At the PBEsol level, KHBr2 (R-3m) (-3.6% uniaxial strain along [1-100]) (remark: without LO-TO splitting) shows a maximum zone-center phonon frequency (no LO-TO splitting) of 974 cm-1. At the PBEsol level, tetragonal Zn2Cu (P4/nmm, No. 129) ((001)-plane biaxial strain: -2.4%) shows a D(E) averaged from about 0.2 eV below to about 0.2 eV above E_F of 0.217 states/eV per atom.